Computed values

At the r²SCAN level, ordered Mg$_{0.5}$Zn$_{1.5}$Rh (No. 11) shows a resistivity times mean free path along worst axis of 22.0 ×10⁻¹⁶ Ω m².
According to r2SCAN+rVV10, RbAgZnSe$_{2}$ (No. 67) has an energy above hull of 28 meV/atom, a cohesive energy of 3.04 eV/atom and a density of 5.13 g/cm³.
At the r²SCAN level, AgBSe$_{2}$ (No. 33) shows a mean electron effective mass of 0.18 m_e.
At the r²SCAN level, Pt$_{3}$ZnAl$_{2}$ (No. 123) shows a volume of 14.3 Å³/atom.
At the r2SCAN+rVV10 level, C$_{15}$H$_{12}$CoN$_{6}$O$_{3}$ (No. 2) shows a magnetisation of 0.087 T.
At the r²SCAN level, Sr$_{2}$Rh$_{4}$ZnGe$_{3}$ (No. 115) shows an electrons per atom (filled shells, Rh 4d) of 8.6, a band centre from the Fermi level (filled shells, Rh 4d) of -2.62 eV, an electrons per atom (filled shells, Zn 3d) of 10, a band centre from the Fermi level (filled shells, Zn 3d) of -7.32 eV, an electrons per atom (filled shells, Ge 4s) of 1.5 and a band centre from the Fermi level (filled shells, Ge 4s) of -9.20 eV.
According to HSE06+SOC, CdSnSbP (I212121) has an electron mass in the lightest direction of 0.042 m_e, an electron mass in the heaviest direction of 0.051 m_e, an electron density of states mass of 0.039 m_e, an effective density of conduction states at 300 K of 1.9e+17 per cm³, a hole mass of 0.27 m_e and a hole mass in the lightest direction of 0.20 m_e.
At the HSE level, Ag$_{3}$CoBr$_{2}$Cl$_{6}$ (No. 2) shows a calculated least direct gap of 0.25 eV.
According to r²SCAN, V$_{2}$NiAu (No. 123) has a resistivity times mean free path along worst axis of 13.6 ×10⁻¹⁶ Ω m².
At the r²SCAN level, Ir$_{2}$ZrAl (No. 139) shows an elastic constant (C11) of 318 GPa, an elastic constant (C12) of 194 GPa, an elastic constant (C13) of 163 GPa, an elastic constant (C33) of 369 GPa, an elastic constant (C44) of 106 GPa and an elastic constant (C66) of 165 GPa.
At the r²SCAN level, Au$_{2}$AlSn$_{2}$ (No. 36) shows a formation energy of -0.14 eV/atom.
According to r²SCAN, TlGeSbO$_{6}$ (No. 163) has an electron mass (in the ab plane) of 0.19 m_e and an electron mass (along c) of 0.18 m_e.